Simulation summary

| crystal | system | functional | remark | result |
|---|---|---|---|---|
| bare (100) face of MgO | surface Mg atom (bonded to 5 O, and to N of the adsorbate; 0.2 Å above the adsorbate-free surface's top heavy atom; one of 3 alike) beside intact adsorbed Zr(NMe2)4, coverage 0.71 per nm² | HSE06 ΔSCF on r2SCAN+rVV10 geometries | its lab check passed, but had no case like this; its calibration, in a metal, may not carry over | Mg 2p3/2 core ionization energy (relative to the vacuum level of the surface with no adsorbate, calibrated using one experimental peak) 53.56 eV |
| bare Mo(110) slab | Mg atom (bonded to 4 C, and to 3 Mo of the surface) of intact adsorbed MgCp2, coverage 0.89 per nm² | RPBE ΔSCF on r2SCAN+rVV10 geometries | its lab check passed, but had no case like this; partly dissociated, with a bond stretched by over 18%; its calibration, in a metal, may not carry over | Mg 2p3/2 core-level binding energy relative to E_F (calibrated against one experimental peak) 49.77 eV |